Simulation summary

CaPdAs in P-6m2, nonmagnetic calculation
functional: r2SCAN
density: 5.78 g/cm³
cohesive energy: 4.08 eV/atom
states at Fermi level: 0.424 per eV per atom

Sr4PtBi2 in I-42d
functional: PBE
density: 6.48 g/cm³
energy above competing phases: 54 meV/atom
cohesive energy: 3.26 eV/atom

Rb2HgPdF6 in Fm-3m
functional: r2SCAN
density: 5.68 g/cm³
energy above competing phases: 18 meV/atom
cohesive energy: 3.27 eV/atom

Ta2Ni2Os in P4/mmm
functional: PBE
density: 15.43 g/cm³
energy above competing phases: 26 meV/atom
cohesive energy: 7.15 eV/atom
states at Fermi level: 0.61 per eV per atom

Mn6RhGa in P4/mmm
functional: r2SCAN
density: 7.31 g/cm³
energy above competing phases: 33 meV/atom
cohesive energy: 3.67 eV/atom
states at Fermi level: 0.54 per eV per atom

AgVF7 in P21
functional: r²SCAN+U
density: 3.56 g/cm³
energy above competing phases: 9 meV/atom

InTe in Fm-3m
functional: r²SCAN+rVV10
density: 6.79 g/cm³
cohesive energy: 2.96 eV/atom
states at Fermi level: 0.445 per eV per atom
lab value: InTe (I4/mcm): density = 6.29 g/cm³ (298 K)

Rb4Fe3F13 in P2/m
functional: r²SCAN+U
density: 3.84 g/cm³
energy above competing phases: 17 meV/atom